Calculated properties

Fe₃GeTe₂ (FGT) (P6₃/mmc, hexagonal) by r²SCAN+SOC => MCA constant -0.21 MJ/m³, magnetocrystalline energy -0.050 meV per magnetic atom
MgFe₄Rh₅ (P4/mmm, tetragonal) by r²SCAN+SOC => MCA constant -0.36 MJ/m³, magnetocrystalline energy -0.076 meV per magnetic atom
MgFe₆P₄ (P-6m2, hexagonal) by r²SCAN+SOC => MCA constant 0.026 MJ/m³, magnetocrystalline energy 0.0035 meV per magnetic atom
Ni3Cu (P63/mmc) by r²SCAN+SOC => MCA constant -0.28 MJ/m³, magnetocrystalline energy -0.025 meV per magnetic atom